Simulation summary

InGaZnO4 (amorphous, quench rate = 3 K/ps), O atom (bonded to 2 In and 2 Zn; 3.71 Å from the defect) at interstitial H (charge -1; as H on metal; nearest metals In at 1.7 Å, Zn at 2.5 Å, Ga at 2.7 Å, Ga at 2.7 Å and Ga at 3.6 Å) by LAK on r2SCAN geometries (remark: such values missed their lab check; a learned potential made the glass; usually not the lowest form at this charge; includes a lasting rearrangement of the glass) → C_Q (e²qQ/h) of ¹⁷O -4.33 MHz
vacant O site near the boundary between non-crystalline Hf0.5Zr0.5O2 and non-crystalline SiO2, 3.1 Å from interface 1 in a-SiO2, coordinated by 2 Si, E_F at the a-Hf0.5Zr0.5O2 VBM, chemical potential referenced to O2 molecules by HSE06 (remark: one site in one model; not checked against measurements) → E_f (q = 0) 6.01 eV
gaseous CHF2CF2CHF2, name: 1,1,2,2,3,3-hexafluoropropane by binary-encounter-Bethe (BEB) theory on Hartree-Fock orbitals with an ωB97M-V threshold (remark: not checked against measurements; its ionization threshold is unsure) → electron energy E_max at peak ionization cross section 122 eV
2-atom Ti cluster on Si(100)-(2×1):H with one H on each dimer atom, lowest energy found, reactions with the surface allowed by rev-vdW-DF2 (remark: the same calculation in r2SCAN+rVV10 missed its lab check; an atom lies within the surface; includes the cost of raising sunken adatoms to the surface; it reacts with the surface, and a lower structure may well be missing) → energy released per atom when isolated adatoms aggregate into the cluster (positive if exothermic) 0.75 eV
monoclinic ZrHfO4 (P21, monoclinic), B incorporated on the Hf sublattice (BHf), ordered phase of the alloy by HSE06 (remark: the carriers may be the host's own; a charge may not be stable; not checked against measurements) → highest thermodynamically stable charge state 3 e
the reaction CH2N* → HCN* + H* on Ni(111) by rev-vdW-DF2 (remark: this method missed its lab check) → activation energy from the adsorbed reactant 0.87 eV
gaseous Rh(EtCp)(C2H4)2 by ωB97M-V//PBE0-D3(BJ) → multiplicity (2S + 1) of the ground state 1
zinc-blende GeSi, N incorporated on the Ge sublattice (NGe), Δμ_i = 0 for all elements, relative to the elemental phases by rev-vdW-DF2 with HSE06 band edges (remark: not checked against measurements) → formation energy ΔE_f with the Fermi level at the center of the bandgap 1.20 eV, equilibrium charge state for a mid-gap Fermi level -1 e
cubic NiSi2 (Fm-3m, cubic), slip by 1/2[1-10] on the (110) plane, cut between adjacent atomic planes with a spacing of 1.90 Å by RPBE on r2SCAN geometries (remark: not checked against measurements) → γ_us (normal relaxation only) 1330 mJ/m²
gas-phase EI fragmentation CrOF3 + e⁻ → [CrOF2]⁺ + F + 2e⁻ by B2GP-PLYP-D3(BJ)//ωB97X-D3(BJ) (remark: not checked against measurements; the double hybrid and the other functionals disagree; spin-contaminated) → E_th (thermochemical, 0 K) 13.23 eV
Ge (Fd-3m), in tension along [100], other stresses relaxed by RPBE → true tensile stress at 15% strain 10.5 GPa, true tensile stress at 17.5% strain 11.5 GPa, true tensile stress at 20% strain 12.4 GPa, true tensile stress at 22.5% strain 13.1 GPa, true tensile stress at 25% strain 13.4 GPa, true tensile stress at 27.5% strain 13.2 GPa
a-InZnO (In:Zn = 5:1), O atom (bonded to 4 In at 2.17 to 2.31 Å) (the higher in coupling of 2 such), sample 2, generated by quenching, no defect introduced by LAK on r2SCAN geometries (remark: such values missed their lab check; a learned potential made the glass; the sign means little, as η is near 1) → C_Q (e²qQ/h) of ¹⁷O 1.69 MHz
baddeleyite (ZrO2), Zn incorporated on the Zr sublattice (ZnZr), q = -2 by r2SCAN (remark: such values missed their lab check) → O 1s ΔBE (initial state, defective minus perfect crystal, 2-atom average at 2.0 Å from the defect center) -0.65 eV, initial-state O 1s core-level binding-energy shift relative to the perfect crystal (single atom 2.2 Å from the defect center, lower value of the 2 inequivalent sites at that distance) -0.70 eV, O 1s BE shift vs. defect-free bulk in the initial-state approximation (single atom 2.2 Å from the defect centre, higher-valued of 2 environments at this distance) -0.61 eV, O 1s binding energy shift relative to defect-free bulk in the initial-state approximation (single atom 2.3 Å from the defect centre) -0.78 eV, O 1s binding energy shift relative to defect-free bulk in the initial-state approximation (single atom 2.4 Å from the defect centre) -0.58 eV, O 1s binding energy shift relative to defect-free bulk in the initial-state approximation (single atom 2.6 Å from the defect centre) -0.82 eV
the gas-phase dissociative electron attachment e⁻ + C6H5I → C6H4I⁻ (SMILES Ic1[c]cccc1) + H, parent molecule: iodobenzene by PBE0-D3(BJ)//ωB97X-D3(BJ) (remark: not checked against measurements) → E_th (thermochemical, 0 K) 2.98 eV
aqueous Hf(OH)3-OHf(OH)3 + HF2⁻ reaction (Hf–O cleavage, HfO2 cluster model), 1 further explicit water, etchant at 1 mol/L, a path on which the metal first binds the new group by ωB97M-V/C-PCM//B3LYP-D4 (remark: this method missed its lab check; the metal has fewer neighbors than in many solids, so may react far more easily than its film; the metal may hold too few waters; with so few waters the separated reactants lie too high, so the etchant seems too reactive; ωB97M-V's barriers on metals are below measured ones; forms with a further bridge, which can be much lower, were left out) → activation free energy at 25 °C (largest rise from the reactants or any earlier minimum) 74.5 kJ mol⁻¹, log10 of the reaction rate per bond in 1/s from the Eyring equation at 25 °C with 1 M etchant -0.3
a regular Si-O bond near the interface of amorphous HfO2 on amorphous SiO2, 1.3 Å into the amorphous SiO2 from interface 1, total charge 0, reaction: Si-O + H2 → Si-H + H-O by RPBE (remark: one path at one site in one model; the products have a lower arrangement; not checked against measurements) → reverse activation energy 1.00 eV, reaction energy, ΔE 2.85 eV